Computed values

formula, symmetry, case, method, remark, density of states N(E) averaged over approximately EF ± 0.4 eV [states/eV per atom]
Mg-Au-In compound Mg₇Au₂In, #139, "neutral vacant Mg site (2-fold site), 50-atom simulation cell", r2SCAN, doubtful: a label or description may not fit the structure that was computed, 0.367
Cu-In-Bi compound CuIn₆Bi, #123, -, HSE06, -, 0.370